Calculated properties

Calculations on an F atom (in F4Mo; bonded to Mo, and to Ga of the surface) of the adsorbed product of the step O-H* + O-MoF5* → (O)2MoF4* + HF (earlier: MoF6 binds at O-H and loses F as HF) on amorphous InGaZnO4 with 6.9 OH groups/nm² (coverage 0.86 per nm²) with HSE06 ΔSCF on r²SCAN+rVV10 geometries (remark: its lab check passed, but had no case like this; one small patch, and a learned potential made the glass; the surface is metastable, as it has a lower form; the product may have lower forms) yield a core-level F 1s binding energy (from the vacuum level of the adsorbate-free surface, calibrated to one measured line) of 690.41 eV.

Calculations on an O atom (bonded to 4 In at 2.08 to 2.58 Å) in a-In-Zn-O (cation ratio In:Zn = 5:1) (defect-free, quenched sample 7) with HSE06 on r²SCAN geometries (remark: such values missed their lab check; a learned potential made the glass) yield a quadrupole coupling C_Q of ¹⁷O of 4.71 MHz.

Calculations on a Zn atom (bonded to 4 O; 3.77 Å from the defect) at an O vacancy (charge 0; the missing O was bonded to 2 In and 1 Ga; nearest metals In at 1.6 Å, Ga at 1.7 Å, In at 2.4 Å, Zn at 3.3 Å and In at 3.6 Å) in amorphous mixed oxide of indium, gallium and zinc in the atomic proportions 5:1:6 with r2SCAN (remark: not checked against measurements; a learned potential made the glass; it may ionize in a larger cell; with the core hole its sign may differ) yield an initial-state Zn 1s binding-energy shift (relative to its element's mean in the defect-free film) of -0.09 eV and an initial-state Zn 1s binding-energy shift (relative to the same atom without the defect) of -0.05 eV.

With rev-vdW-DF2, we obtain for the TDMAT precursor adsorbed on clean Cu(100) (coverage 0.99 per nm², intact) (remark: the same calculation in r2SCAN+rVV10 missed its lab check) an adsorption energy (negative if bound) of -1.27 eV.

With r2SCAN, we obtain for an In atom (bonded to 5 O; to 6 O without the defect; 2.33 Å from the defect) at interstitial H (charge -1; as a hydroxyl; nearest metals In at 2.3 Å, In at 2.4 Å, In at 2.7 Å, In at 2.9 Å and In at 2.9 Å) in a-In-Ga-O (cation ratio In:Ga = 3:1) (remark: such values missed their lab check, which had only other elements; a learned potential made the glass; metals trap two of the electrons, and in HSE06 such forms are almost never as stable as charge +1) a quadrupole coupling C_Q of ¹¹⁵In of 171 MHz and a field-gradient asymmetry η of 0.85.

Calculations on the O atom (of those within 4 Å) whose 1s level changes most at an O vacancy (charge +2) in amorphous In2O3 with LAK ΔSCF on r²SCAN geometries (remark: not checked against measurements; a learned potential made the glass; some sites aren't minima in HSE06; some sites include a lasting rearrangement of the glass) yield a scatter (1σ) of the core-level O 1s binding-energy shift (over 29 sites) of 0.39 eV.

With r2SCAN, we obtain for a Ga atom (bonded to 4 O at 1.83 to 1.88 Å) in amorphous Ga2O3 (defect-free, quenched sample 7) (remark: such values missed their lab check; a learned potential made the glass) a quadrupole coupling C_Q of ⁷¹Ga of 6.9 MHz and a field-gradient asymmetry η of 0.44.

Calculations on an Ar interstitial defect (Ar_i) in hexagonal TaN (tantalum nitride) [P-62m] (most stable site, Ar next to 4 Ta and 6 N, Ar taken from Ar gas) with r2SCAN (remark: not checked against measurements; the small cell strains the interstitial, raising its energy) yield a solution energy (without zero-point energy) of 13.31 eV and a solution energy (with zero-point energy) of 13.39 eV.

Calculations on the fourth transition state in the aqueous cleavage of the Si-O bond of Si(OSiH3)3-OH (a cluster model of SiO2) by water (helped by NH3) (3 further explicit waters, etchant at 1 mol/L, associative path; at this point: Si-O breaks) with B3LYP-D4/C-PCM yield a Si-O distance (bond to the leaving group) of 2.269 Å and a magnitude of the imaginary frequency of 104 cm-1.

Calculations on Pt migration by the interstitial mechanism in HfB2 [P6/mmm] with PBEsol on r²SCAN geometries (remark: not checked against measurements) yield a migration barrier (within the (001) plane) of 4.46 eV, a upper bound on the migration barrier (in all three dimensions) of 4.73 eV, an energy of the true interstitial above the lowest form, where it takes a host atom's site of 4.10 eV and a migration barrier as a true interstitial, never resting on a host atom's site of 0.36 eV.

Calculations on the etch step (*Ge)GeCl3 + *Si-Cl → *Ge-*Si + GeCl4(g), where the two that stay were already bonded before the step (GeCl4 leaving, with a neighbour's Cl; once the site has reacted with 2 HCl) on chlorine-passivated Si0.5Ge0.5(100)-2×1 surface with a single Cl bonded to every dimer atom (at the Ge that starts bonded to Cl at 2.15, Cl at 2.15, Cl at 2.16 and Ge at 2.49 Å, whose 2.49 Å bond breaks, 1.22 nm² cell) with transition-state theory on RPBE//r²SCAN+rVV10 (remark: r2SCAN+rVV10 missed its lab check on barriers; includes the strain of a crowded layer; one random arrangement of the alloy) yield a log10 of the rate constant of crossing the barrier in s⁻¹ (25 °C) of 6.6, a log10 of the rate constant of crossing the barrier in s⁻¹ (250 °C) of 9.9 and a log10 of the rate constant of crossing the barrier in s⁻¹ (600 °C) of 11.6.

With rev-vdW-DF2, we obtain for gaseous Cd2Br4, the dimer of CdBr2 (from the crystal with space group R-3m, 1 formula unit per primitive cell) a dipole moment of 0.00 D and a lowest harmonic wavenumber of 12 cm-1.

With r²SCAN on HSE06 geometries, we obtain for interstitial Rh in α-Al2O3 [R-3c] (charge 0, spin 1/2, about C1 symmetry, nucleus: O with 3 Al at 1.82 to 1.93 Å and 1 Rh at 2.03 Å, 2.03 Å from the atom with the most spin) (remark: in a test radical the isotropic part was over 25% off the all-electron value) an isotropic ¹⁷O hyperfine coupling a of -33.6 MHz and an axial ¹⁷O hyperfine coupling b (A∥ = a + 2b) of -11.0 MHz.

With rev-vdW-DF2, we obtain for SiH2I2* dissociation to SiH2I* + I* over Si-precovered, Si-terminated Mo3Si(110) (8.9 adatoms/nm²) (1.35 nm² cell) (remark: this method missed its lab check on clean surfaces' barriers; DFT didn't follow the whole path) an activation barrier from the adsorbed reactant of 0.25 eV, a reverse activation barrier from the separately adsorbed products of 1.37 eV and an energy of the transition state relative to the gas-phase reactant of -0.40 eV.

With transition-state theory on RPBE//r²SCAN+rVV10, we obtain for the etch step (*O)SiF3 + *Si-F → *O-*Si + SiF4(g) (SiF4 leaving, with a neighbour's F; once the site has reacted with 1 HF) on fluorine-terminated (0001) surface of α-quartz SiO2 (9.7 F atoms per nm²) (1.44 nm² cell) (remark: r2SCAN+rVV10 missed its lab check on barriers) a log10 of the rate constant of crossing the barrier in s⁻¹ (25 °C) of -38.6, a log10 of the rate constant of crossing the barrier in s⁻¹ (250 °C) of -17.1 and a log10 of the rate constant of crossing the barrier in s⁻¹ (600 °C) of -5.6.

With ωB97X-D3(BJ), we obtain for the transition state of the gas-phase protolysis NbCp(CO)4 + HI → NbI(CO)4 + CpH (singlet path) a Nb-C distance (breaking bond) of 2.35 Å, a Nb-C Mayer bond order (breaking bond) of 1.85, a H-I distance (breaking bond) of 2.22 Å, a H-I Mayer bond order (breaking bond) of 0.43, a Nb-I distance (forming bond) of 3.99 Å and a Nb-I Mayer bond order (forming bond) of 0.15.

With rev-vdW-DF2, we obtain for an ordered monolayer of the thiol C11H25NS (R-SH → RS* + ½ H2, R = 11-aminoundecyl) on (111) face of bare silver (3.97 molecules per nm², 2 per cell) (remark: this kind of calculation missed its lab check; without the metal adatoms that real thiolates bind; such changes were mostly too negative) a change in work function on coating of -0.71 eV.

Calculations on heavily silicon-doped GaAlAs2 (P-4m2) with 12.5% aluminum-site substitution (1.4×10²¹ cm⁻³) (ordered alloy, periodic array of neutral dopants, at the undoped r2SCAN lattice, no spin-orbit coupling) with r2SCAN (remark: not checked against measurements) yield an energy of the conduction valley at Γ relative to the band edge (undoped host) of 0.074 eV, a change on doping in the energy of the conduction valley at Γ relative to the band edge of -0.059 eV, an energy of the conduction valley at 0.94 of the way from Γ to M relative to the band edge (undoped host) of 0.303 eV and a change on doping in the energy of the conduction valley at 0.94 of the way from Γ to M relative to the band edge of -0.007 eV.

Calculations on La at the Hf position (La_Hf) in HfZrO4 (HZO) [Pc] (net spin 1 μB at charge 0 and 0 μB at charge -1) with HSE06 (remark: the same atoms are lower as another defect; the host also self-traps holes; from an extrapolated curve; such barriers missed their lab check, and real ones can be far lower) yield a classical capture barrier from the configuration-coordinate curves (hole capture at charge -1) of 0.03 eV and a Marcus capture barrier (hole capture at charge -1) of 0.05 eV.

Calculations on Hf_Ga defect near the interface between amorphous HfO2 and the amorphous InGaZnO4 beneath it (2.2 Å into the amorphous InGaZnO4 from interface 1, at a site bonded to 5 O) with HSE06 (remark: one site in one model; shallow levels aren't counted) yield a stable charge across the gap of amorphous InGaZnO4 of 1 e.

Calculations on an oxygen vacancy (V_O) in the vicinity of the β-Ga2O3(-201)/amorphous SiO2 interface (1.0 Å into the β-Ga2O3 from interface 1, at a site bonded to 3 Ga, Fermi level at the VBM of β-Ga2O3, against O2 molecules) with HISS (remark: one site in one model; not checked against measurements) yield a formation energy (charge +2) of -1.59 eV, a formation energy (charge +1) of 1.70 eV and a formation energy (charge 0) of 4.66 eV.

Calculations on the gas-phase protolysis IrF6 + (CH3)2NNH2 → Ir(CH3N(CH3)NH)F5 + HF with r²SCAN-D4//ωB97X-D3(BJ) (remark: the same calculation in ωB97M-V missed its lab check on transition metals' reaction enthalpies; spin-contaminated; strong spin-orbit coupling is left out) yield a reaction enthalpy at 298 K of -207.6 kJ/mol.

Calculations on an individual Pd atom on an uncovered GaAs(110) substrate (unreacted with the surface) with r²SCAN+rVV10 (remark: this method missed its lab check) yield a binding energy against the free atom (positive if bound) of 3.93 eV.

Calculations on gaseous TeO2Cl (name: chlorodioxotellurium) with binary-encounter-Bethe (BEB) theory on G0W0 levels//ωB97X-D3(BJ) (remark: not checked against measurements) yield an electron energy at the peak of the ionization cross section of 78 eV.